Formula & System & Theory & Remark & Surface stress along the 4.30 Å cell edge (tensile positive) [N/m] & Tension-positive surface stress at right angles to the cell's 4.30 Å side [N/m] & Magnitude of the surface shear stress along the 4.30 Å cell edge [N/m] \\
\hline
a free-standing (001) film of 6 cation layers cut from α-PbO2-type (Pbcn) GeO2 & indexed on a 4.3 × 5.3 × 4.8 Å cell, bare & r²SCAN+rVV10 & not checked against measurements & -3.39 & -2.82 & 0.00 \\